First-principles data

Within RPBE, Cl at the (114)[1-10] Σ9 STGB of bcc W (solute coverage of 1.17 nm⁻²) (remark: the same calculation in r2SCAN missed its lab check) is found to have a segregation energy at the most favorable segregation site, referenced to the lowest-energy bulk W site (negative means segregation is favorable) of -2.73 eV.